Relaxed structures from a DFT study of the reaction Et* → CH2=CH2* + H* (ligand's decomposition on a metal; following C2H6 → Et* + H) on bare Pt(111)

They can include metastable forms and reference structures, such as a clean host or a free molecule. Learned potentials proposed many of the starting structures, and made any amorphous part.

A slab (C2H5Pt64), relaxed in r2SCAN+rVV10 with the first 32 atoms held:
71
Lattice="11.1024 0 0 -5.5512 9.615 0 0 0 22.5" pbc="T T F"
Pt 0 1.603 6
Pt 2.776 1.603 6
Pt 5.551 1.603 6
Pt 8.327 1.603 6
Pt -1.388 4.006 6
Pt 1.388 4.006 6
Pt 4.163 4.006 6
Pt 6.939 4.006 6
Pt -2.776 6.41 6
Pt 0 6.41 6
Pt 2.776 6.41 6
Pt 5.551 6.41 6
Pt -4.163 8.814 6
Pt -1.388 8.814 6
Pt 1.388 8.814 6
Pt 4.163 8.814 6
Pt 1.388 0.801 8.266
Pt 4.163 0.801 8.266
Pt 6.939 0.801 8.266
Pt 9.715 0.801 8.266
Pt 0 3.205 8.266
Pt 2.776 3.205 8.266
Pt 5.551 3.205 8.266
Pt 8.327 3.205 8.266
Pt -1.388 5.609 8.266
Pt 1.388 5.609 8.266
Pt 4.163 5.609 8.266
Pt 6.939 5.609 8.266
Pt -2.776 8.012 8.266
Pt 0 8.012 8.266
Pt 2.776 8.012 8.266
Pt 5.551 8.012 8.266
Pt 0 -0.001 10.507
Pt 2.778 0 10.507
Pt 5.556 0.006 10.505
Pt 8.325 0.005 10.504
Pt -1.387 2.405 10.507
Pt 1.39 2.406 10.508
Pt 4.166 2.405 10.509
Pt 6.94 2.427 10.544
Pt -0.004 4.809 10.504
Pt 2.783 4.809 10.504
Pt 5.569 4.799 10.54
Pt 8.309 4.798 10.544
Pt -4.162 7.21 10.508
Pt -1.39 7.207 10.505
Pt 1.389 7.212 10.506
Pt 4.167 7.207 10.504
Pt 0.005 1.604 12.785
Pt 2.779 1.605 12.787
Pt 5.553 1.599 12.789
Pt 8.329 1.597 12.783
Pt -1.379 4.013 12.782
Pt 1.392 4.009 12.787
Pt 4.162 4.011 12.785
Pt -2.768 6.417 12.788
Pt 0.004 6.414 12.788
Pt 2.778 6.412 12.788
Pt 5.55 6.415 12.785
Pt -4.16 8.816 12.787
Pt -1.385 8.816 12.787
Pt 1.39 8.814 12.788
Pt 4.166 8.815 12.787
Pt 6.942 4.008 13.002
C 6.888 4.04 15.074
H 5.957 3.526 15.327
H 6.794 5.099 15.325
H 8.183 2.344 15.479
H -2.081 3.906 15.466
C 8.086 3.404 15.731
H 7.973 3.475 16.822

A slab (C2H5Pt64), relaxed in r2SCAN+rVV10 with the first 32 atoms held:
71
Lattice="11.1024 0 0 -5.5512 9.615 0 0 0 22.5" pbc="T T F"
Pt 0 1.603 6
Pt 2.776 1.603 6
Pt 5.551 1.603 6
Pt 8.327 1.603 6
Pt -1.388 4.006 6
Pt 1.388 4.006 6
Pt 4.163 4.006 6
Pt 6.939 4.006 6
Pt -2.776 6.41 6
Pt 0 6.41 6
Pt 2.776 6.41 6
Pt 5.551 6.41 6
Pt -4.163 8.814 6
Pt -1.388 8.814 6
Pt 1.388 8.814 6
Pt 4.163 8.814 6
Pt 1.388 0.801 8.266
Pt 4.163 0.801 8.266
Pt 6.939 0.801 8.266
Pt 9.715 0.801 8.266
Pt 0 3.205 8.266
Pt 2.776 3.205 8.266
Pt 5.551 3.205 8.266
Pt 8.327 3.205 8.266
Pt -1.388 5.609 8.266
Pt 1.388 5.609 8.266
Pt 4.163 5.609 8.266
Pt 6.939 5.609 8.266
Pt -2.776 8.012 8.266
Pt 0 8.012 8.266
Pt 2.776 8.012 8.266
Pt 5.551 8.012 8.266
Pt 2.777 0.001 10.507
Pt 5.554 0.007 10.504
Pt 8.323 0.008 10.504
Pt 11.1 0.001 10.508
Pt -1.39 2.406 10.509
Pt 1.387 2.407 10.508
Pt 4.164 2.406 10.508
Pt 6.939 2.425 10.541
Pt -0.006 4.809 10.504
Pt 2.782 4.809 10.506
Pt 5.571 4.797 10.544
Pt 8.308 4.799 10.544
Pt -4.163 7.213 10.507
Pt -1.391 7.208 10.504
Pt 1.387 7.213 10.506
Pt 4.165 7.208 10.503
Pt -0.002 1.607 12.787
Pt 2.774 1.607 12.787
Pt 5.548 1.601 12.785
Pt 8.324 1.602 12.786
Pt -1.383 4.013 12.785
Pt 1.386 4.01 12.787
Pt 4.155 4.011 12.789
Pt -2.771 6.417 12.786
Pt 0 6.414 12.787
Pt 2.772 6.414 12.788
Pt 5.543 6.417 12.78
Pt -4.165 8.819 12.786
Pt -1.389 8.817 12.786
Pt 1.386 8.816 12.787
Pt 4.16 8.819 12.786
Pt 6.937 4.011 13.006
C 6.972 3.942 15.077
H 6.369 3.066 15.325
H 8.017 3.74 15.322
H 5.424 5.41 15.485
H 7.071 6.069 15.504
C 6.463 5.194 15.747
H 6.505 5.055 16.836

A slab (C2H5Pt64), relaxed in r2SCAN+rVV10 with the first 32 atoms held:
71
Lattice="11.1024 0 0 -5.5512 9.615 0 0 0 22.5" pbc="T T F"
Pt 0 1.602 6
Pt 2.776 1.602 6
Pt 5.551 1.602 6
Pt 8.327 1.602 6
Pt -1.388 4.006 6
Pt 1.388 4.006 6
Pt 4.163 4.006 6
Pt 6.939 4.006 6
Pt -2.776 6.41 6
Pt 0 6.41 6
Pt 2.776 6.41 6
Pt 5.551 6.41 6
Pt -4.163 8.814 6
Pt -1.388 8.814 6
Pt 1.388 8.814 6
Pt 4.163 8.814 6
Pt 1.388 0.801 8.266
Pt 4.163 0.801 8.266
Pt 6.939 0.801 8.266
Pt 9.715 0.801 8.266
Pt 0 3.205 8.266
Pt 2.776 3.205 8.266
Pt 5.551 3.205 8.266
Pt 8.327 3.205 8.266
Pt -1.388 5.609 8.266
Pt 1.388 5.609 8.266
Pt 4.163 5.609 8.266
Pt 6.939 5.609 8.266
Pt -2.776 8.012 8.266
Pt 0 8.012 8.266
Pt 2.776 8.012 8.266
Pt 5.551 8.012 8.266
Pt 5.554 0.003 10.503
Pt 8.323 0.003 10.504
Pt -1.388 2.403 10.508
Pt 1.388 2.404 10.507
Pt 4.164 2.403 10.508
Pt 6.939 2.425 10.543
Pt -0.006 4.806 10.504
Pt 2.781 4.806 10.505
Pt 5.568 4.796 10.542
Pt 8.31 4.796 10.542
Pt -1.39 7.205 10.504
Pt 1.388 7.209 10.505
Pt 4.166 7.204 10.504
Pt 6.939 7.208 10.508
Pt -2.774 9.612 10.508
Pt 5.55 9.613 10.508
Pt 0.002 1.599 12.787
Pt 2.773 1.599 12.787
Pt 5.547 1.592 12.782
Pt 8.331 1.592 12.782
Pt -1.382 4.006 12.786
Pt 1.387 4.003 12.786
Pt 4.157 4.005 12.787
Pt -2.771 6.41 12.784
Pt 0.001 6.407 12.787
Pt 2.774 6.407 12.787
Pt 5.546 6.41 12.784
Pt -4.164 8.81 12.787
Pt -1.389 8.809 12.786
Pt 1.388 8.808 12.786
Pt 4.164 8.809 12.786
Pt 6.939 4.002 12.998
C 6.94 4.067 15.069
H 6.048 4.645 15.322
H 7.829 4.65 15.321
H 6.058 2.122 15.471
H 7.831 2.126 15.466
C 6.944 2.711 15.728
H 6.948 2.845 16.818

A slab (C2H5Pt64), relaxed in r2SCAN+rVV10 with the first 32 atoms held:
71
Lattice="11.1024 0 0 -5.5512 9.615 0 0 0 22.5" pbc="T T F"
Pt 0 1.603 6
Pt 2.776 1.603 6
Pt 5.551 1.603 6
Pt 8.327 1.603 6
Pt -1.388 4.006 6
Pt 1.388 4.006 6
Pt 4.163 4.006 6
Pt 6.939 4.006 6
Pt -2.776 6.41 6
Pt 0 6.41 6
Pt 2.776 6.41 6
Pt 5.551 6.41 6
Pt -4.163 8.814 6
Pt -1.388 8.814 6
Pt 1.388 8.814 6
Pt 4.163 8.814 6
Pt 1.388 0.801 8.266
Pt 4.163 0.801 8.266
Pt 6.939 0.801 8.266
Pt 9.715 0.801 8.266
Pt 0 3.205 8.266
Pt 2.776 3.205 8.266
Pt 5.551 3.205 8.266
Pt 8.327 3.205 8.266
Pt -1.388 5.609 8.266
Pt 1.388 5.609 8.266
Pt 4.163 5.609 8.266
Pt 6.939 5.609 8.266
Pt -2.776 8.012 8.266
Pt 0 8.012 8.266
Pt 2.776 8.012 8.266
Pt 5.551 8.012 8.266
Pt -0.001 0 10.507
Pt 2.778 0 10.508
Pt 5.555 0.006 10.504
Pt 8.325 0.006 10.505
Pt -1.388 2.405 10.508
Pt 1.389 2.406 10.508
Pt 4.165 2.405 10.508
Pt 6.94 2.424 10.542
Pt -0.005 4.809 10.504
Pt 2.782 4.809 10.504
Pt 5.569 4.799 10.542
Pt 8.308 4.797 10.544
Pt -4.163 7.211 10.508
Pt -1.389 7.207 10.504
Pt 1.39 7.213 10.505
Pt 4.167 7.207 10.505
Pt 0.003 1.604 12.787
Pt 2.778 1.605 12.787
Pt 5.553 1.599 12.784
Pt 8.33 1.599 12.787
Pt -1.377 4.009 12.782
Pt 1.392 4.008 12.787
Pt 4.16 4.011 12.784
Pt -2.769 6.42 12.783
Pt 0.004 6.413 12.786
Pt 2.776 6.413 12.787
Pt 5.548 6.417 12.787
Pt -4.162 8.818 12.787
Pt -1.385 8.818 12.787
Pt 1.39 8.815 12.787
Pt 4.165 8.816 12.787
Pt 6.943 4.009 12.999
C 6.885 3.986 15.07
H 6.815 2.926 15.326
H 5.943 4.479 15.319
H -2.09 4.161 15.476
H -2.953 5.709 15.456
C 8.067 4.652 15.726
H 7.946 4.6 16.816

A slab (C2H5Pt64), relaxed in r2SCAN+rVV10 with the first 32 atoms held:
71
Lattice="11.1024 0 0 -5.5512 9.615 0 0 0 22.5" pbc="T T F"
Pt 0 1.603 6
Pt 2.776 1.603 6
Pt 5.551 1.603 6
Pt 8.327 1.603 6
Pt -1.388 4.006 6
Pt 1.388 4.006 6
Pt 4.163 4.006 6
Pt 6.939 4.006 6
Pt -2.776 6.41 6
Pt 0 6.41 6
Pt 2.776 6.41 6
Pt 5.551 6.41 6
Pt -4.163 8.814 6
Pt -1.388 8.814 6
Pt 1.388 8.814 6
Pt 4.163 8.814 6
Pt 1.388 0.801 8.266
Pt 4.163 0.801 8.266
Pt 6.939 0.801 8.266
Pt 9.715 0.801 8.266
Pt 0 3.205 8.266
Pt 2.776 3.205 8.266
Pt 5.551 3.205 8.266
Pt 8.327 3.205 8.266
Pt -1.388 5.609 8.266
Pt 1.388 5.609 8.266
Pt 4.163 5.609 8.266
Pt 6.939 5.609 8.266
Pt -2.776 8.012 8.266
Pt 0 8.012 8.266
Pt 2.776 8.012 8.266
Pt 5.551 8.012 8.266
Pt -0.003 0.003 10.505
Pt 2.775 0.003 10.504
Pt 8.325 0.032 10.542
Pt 1.383 2.411 10.503
Pt 4.164 2.411 10.498
Pt 6.945 2.412 10.527
Pt 9.697 2.401 10.533
Pt 0 4.811 10.493
Pt 2.789 4.816 10.5
Pt 8.314 4.807 10.549
Pt -1.405 7.199 10.518
Pt 1.399 7.219 10.5
Pt 4.187 7.208 10.519
Pt 6.939 7.206 10.531
Pt -0.001 9.61 10.496
Pt 5.583 4.797 10.566
Pt 0.009 1.619 12.787
Pt 2.775 1.616 12.786
Pt 5.525 1.592 12.762
Pt -1.339 4.03 12.765
Pt 1.401 4.024 12.785
Pt 4.151 4.012 12.788
Pt 0.005 6.425 12.783
Pt 2.788 6.423 12.786
Pt -1.38 8.827 12.782
Pt 1.388 8.81 12.787
Pt 4.154 8.836 12.789
Pt -4.166 8.863 12.782
Pt -2.75 6.438 12.862
Pt 5.534 6.429 12.868
Pt 8.322 1.615 12.95
Pt 6.951 3.945 12.958
H 6.944 6.398 13.888
C 8.029 2.125 14.958
C 7.273 3.401 14.959
H 7.482 1.273 15.363
H 9.04 2.197 15.358
H 6.263 3.331 15.364
H 7.825 4.25 15.362

A slab (C2H5Pt64), relaxed in r2SCAN+rVV10 with the first 32 atoms held:
71
Lattice="11.1024 0 0 -5.5512 9.615 0 0 0 22.5" pbc="T T F"
Pt 0 1.603 6
Pt 2.776 1.603 6
Pt 5.551 1.603 6
Pt 8.327 1.603 6
Pt -1.388 4.006 6
Pt 1.388 4.006 6
Pt 4.163 4.006 6
Pt 6.939 4.006 6
Pt -2.776 6.41 6
Pt 0 6.41 6
Pt 2.776 6.41 6
Pt 5.551 6.41 6
Pt -4.163 8.814 6
Pt -1.388 8.814 6
Pt 1.388 8.814 6
Pt 4.163 8.814 6
Pt 1.388 0.801 8.266
Pt 4.163 0.801 8.266
Pt 6.939 0.801 8.266
Pt 9.715 0.801 8.266
Pt 0 3.205 8.266
Pt 2.776 3.205 8.266
Pt 5.551 3.205 8.266
Pt 8.327 3.205 8.266
Pt -1.388 5.609 8.266
Pt 1.388 5.609 8.266
Pt 4.163 5.609 8.266
Pt 6.939 5.609 8.266
Pt -2.776 8.012 8.266
Pt 0 8.012 8.266
Pt 2.776 8.012 8.266
Pt 5.551 8.012 8.266
Pt 2.776 -0.001 10.503
Pt 8.324 0.031 10.541
Pt 11.1 0 10.504
Pt 1.383 2.408 10.504
Pt 4.164 2.407 10.498
Pt 6.946 2.417 10.54
Pt 9.7 2.397 10.533
Pt 0.001 4.809 10.493
Pt 2.789 4.813 10.499
Pt -1.397 7.2 10.509
Pt 1.398 7.218 10.498
Pt 4.18 7.207 10.509
Pt 6.939 7.204 10.525
Pt 0 9.613 10.498
Pt 5.585 4.79 10.57
Pt 8.313 4.801 10.554
Pt 0.013 1.606 12.787
Pt 2.775 1.604 12.788
Pt 5.525 1.585 12.765
Pt -1.327 4.018 12.766
Pt 1.401 4.014 12.787
Pt 4.14 3.999 12.787
Pt -2.729 6.442 12.832
Pt 0.013 6.419 12.786
Pt 2.779 6.417 12.787
Pt 5.514 6.433 12.835
Pt -4.165 8.842 12.784
Pt -1.383 8.818 12.783
Pt 1.388 8.805 12.785
Pt 4.16 8.824 12.788
Pt 8.326 1.6 12.946
Pt 6.956 3.927 13.015
H 6.934 5.739 13.691
C 8.05 2.05 14.968
C 7.302 3.327 15.005
H 7.502 1.19 15.353
H 9.064 2.107 15.365
H 6.294 3.252 15.413
H 7.861 4.162 15.426

A slab (C2H5Pt64), relaxed in r2SCAN+rVV10 with the first 32 atoms held:
71
Lattice="11.1024 0 0 -5.5512 9.615 0 0 0 22.5" pbc="T T F"
Pt 0 1.603 6
Pt 2.776 1.603 6
Pt 5.551 1.603 6
Pt 8.327 1.603 6
Pt -1.388 4.006 6
Pt 1.388 4.006 6
Pt 4.163 4.006 6
Pt 6.939 4.006 6
Pt -2.776 6.41 6
Pt 0 6.41 6
Pt 2.776 6.41 6
Pt 5.551 6.41 6
Pt -4.163 8.814 6
Pt -1.388 8.814 6
Pt 1.388 8.814 6
Pt 4.163 8.814 6
Pt 1.388 0.801 8.266
Pt 4.163 0.801 8.266
Pt 6.939 0.801 8.266
Pt 9.715 0.801 8.266
Pt 0 3.205 8.266
Pt 2.776 3.205 8.266
Pt 5.551 3.205 8.266
Pt 8.327 3.205 8.266
Pt -1.388 5.609 8.266
Pt 1.388 5.609 8.266
Pt 4.163 5.609 8.266
Pt 6.939 5.609 8.266
Pt -2.776 8.012 8.266
Pt 0 8.012 8.266
Pt 2.776 8.012 8.266
Pt 5.551 8.012 8.266
Pt 5.56 0.005 10.496
Pt -1.386 2.403 10.502
Pt 1.39 2.407 10.503
Pt 4.163 2.403 10.499
Pt -0.005 4.813 10.498
Pt 2.783 4.813 10.496
Pt -4.164 7.215 10.522
Pt -1.385 7.206 10.495
Pt 1.391 7.216 10.504
Pt 4.17 7.21 10.516
Pt -2.781 9.607 10.513
Pt 2.785 9.613 10.507
Pt 5.552 9.611 10.523
Pt 6.939 2.43 10.552
Pt 5.575 4.807 10.562
Pt 8.296 4.79 10.566
Pt 0.013 1.625 12.788
Pt 2.78 1.609 12.789
Pt 5.54 1.571 12.766
Pt 8.342 1.589 12.779
Pt -1.332 4.011 12.772
Pt 1.397 4.013 12.789
Pt 4.129 4.01 12.765
Pt -2.721 6.445 12.767
Pt 0.017 6.423 12.796
Pt 2.755 6.409 12.789
Pt 5.539 6.396 12.819
Pt -4.12 8.848 12.838
Pt -1.373 8.819 12.788
Pt 1.392 8.816 12.795
Pt 4.132 8.839 12.833
Pt 6.967 4.016 13.04
H 5.566 8.021 13.692
C 6.33 3.654 15.086
C 7.564 4.328 15.099
H 6.293 2.587 15.276
H 8.479 3.782 15.298
H 5.413 4.198 15.283
H 7.599 5.392 15.305

A slab (C2H5Pt64), relaxed in r2SCAN+rVV10 with the first 32 atoms held:
71
Lattice="11.1024 0 0 -5.5512 9.615 0 0 0 22.5" pbc="T T F"
Pt 0 1.602 6
Pt 2.776 1.602 6
Pt 5.551 1.602 6
Pt 8.327 1.602 6
Pt -1.388 4.006 6
Pt 1.388 4.006 6
Pt 4.163 4.006 6
Pt 6.939 4.006 6
Pt -2.776 6.41 6
Pt 0 6.41 6
Pt 2.776 6.41 6
Pt 5.551 6.41 6
Pt -4.163 8.814 6
Pt -1.388 8.814 6
Pt 1.388 8.814 6
Pt 4.163 8.814 6
Pt 1.388 0.801 8.266
Pt 4.163 0.801 8.266
Pt 6.939 0.801 8.266
Pt 9.715 0.801 8.266
Pt 0 3.205 8.266
Pt 2.776 3.205 8.266
Pt 5.551 3.205 8.266
Pt 8.327 3.205 8.266
Pt -1.388 5.609 8.266
Pt 1.388 5.609 8.266
Pt 4.163 5.609 8.266
Pt 6.939 5.609 8.266
Pt -2.776 8.012 8.266
Pt 0 8.012 8.266
Pt 2.776 8.012 8.266
Pt 5.551 8.012 8.266
Pt 5.566 0.01 10.518
Pt 8.33 0.005 10.521
Pt 11.102 -0.001 10.505
Pt 1.387 2.404 10.503
Pt 4.175 2.395 10.507
Pt 9.703 2.398 10.514
Pt -0.004 4.812 10.499
Pt 2.774 4.81 10.497
Pt 5.557 4.808 10.531
Pt 8.314 4.798 10.532
Pt -1.385 7.211 10.492
Pt 1.401 7.229 10.508
Pt 4.192 7.191 10.546
Pt 6.926 7.201 10.533
Pt -2.775 9.61 10.5
Pt 6.938 2.433 10.564
Pt 0.004 1.602 12.787
Pt 2.767 1.602 12.783
Pt 5.514 1.62 12.831
Pt 8.367 1.633 12.834
Pt -1.372 4.013 12.785
Pt 1.385 4.007 12.784
Pt 4.133 3.996 12.761
Pt -2.735 6.431 12.764
Pt 0.011 6.41 12.784
Pt 2.773 6.409 12.788
Pt -4.157 8.821 12.788
Pt -1.4 8.81 12.78
Pt 1.397 8.776 12.834
Pt 4.192 8.799 12.788
Pt 6.93 4.054 12.952
Pt 5.557 6.395 12.956
H 6.939 0.799 13.68
C 6.634 4.593 14.954
C 5.882 5.873 14.957
H 6.085 3.745 15.365
H 7.646 4.664 15.353
H 4.874 5.805 15.368
H 6.436 6.722 15.357
